With r2SCAN, we obtain for ReTi3B6 (Amm2, #38) a heat of formation of -1.0 eV/atom.
With r2SCAN, we obtain for SnAs (Pm-3m) a heat of formation of 0.3 eV/atom.
Calculations on TlCsTe (R3m, #160) with r2SCAN+rVV10 yield a heat of formation of -0.8 eV/atom.
Calculations on AlAuNa (Pnma, #62) with r2SCAN yield a heat of formation of -0.4 eV/atom.